Simulation summary

H_i in a-In-Ga-Zn-O (In:Ga:Zn = 1:3:6), 154-atom sample no. 7, Fermi level at the conduction band minimum, against ½H2 by DD-PBE0 (remark: a learned potential made the glass; not checked against measurements) -> formation energy of the most favorable site in the +1 charge state -0.12 eV, energy of formation at the most favourable site (charge -1, only the hydride included at -1) -0.34 eV
H_i in a-In-Ga-Zn-O (In:Ga:Zn = 2:3:1), 174-atom sample no. 1, Fermi level at the conduction band minimum, against ½H2 by HSE06 (remark: a learned potential made the glass; not checked against measurements; includes a lasting rearrangement of the glass) -> formation energy of a hydroxyl with two nearby trapped electrons at the most stable site in charge state -1 0.48 eV
O-vacancy defect in amorphous In2O3, 180-atom sample no. 4, Fermi level at the conduction band minimum, against ½O2 by HSE06 (remark: a learned potential made the glass; not checked against measurements) -> formation energy of the most favorable site in the +2 charge state 1.05 eV
interstitial H in amorphous Ga-Zn oxide (Ga:Zn = 1:2), 156-atom sample no. 3, Fermi level at the conduction band minimum, against ½H2 by HSE06 (remark: a learned potential made the glass; not checked against measurements; includes a lasting rearrangement of the glass) -> formation energy of a hydroxyl with two nearby trapped electrons at the most stable site in charge state -1 0.24 eV
amorphous indium zinc oxide (In:Zn = 1:3 in atomic ratio) with interstitial hydrogen, 153-atom sample no. 6, Fermi level at the conduction band minimum, against ½H2 by HSE06 (remark: a learned potential made the glass; not checked against measurements; includes a lasting rearrangement of the glass) -> formation energy of a hydroxyl with two nearby trapped electrons at the most stable site in charge state -1 0.94 eV
interstitial H in amorphous InGaZnO4, 168-atom sample no. 7, Fermi level at the conduction band minimum, against ½H2 by DD-PBE0 (remark: a learned potential made the glass; not checked against measurements; includes a lasting rearrangement of the glass) -> formation energy of a hydroxyl with two nearby trapped electrons at the most stable site in charge state -1 -0.45 eV
oxygen vacancy in amorphous indium–gallium–zinc oxide (In:Ga:Zn atomic ratio 10:1:1), 177-atom sample no. 7, Fermi level at the conduction band minimum, against ½O2 by DD-PBE0 (remark: a learned potential made the glass; not checked against measurements) -> formation energy of the most favorable site in the +2 charge state 1.86 eV, formation energy of the most favorable site in the 0 charge state 1.99 eV
oxygen vacancy in amorphous indium–gallium–zinc oxide (In:Ga:Zn atomic ratio 3:1:1), 168-atom sample no. 8, Fermi level at the conduction band minimum, against ½O2 by HISS (remark: a learned potential made the glass; not checked against measurements) -> formation energy of the most favorable site in the +2 charge state 2.02 eV, formation energy of the most favorable site in the 0 charge state 2.93 eV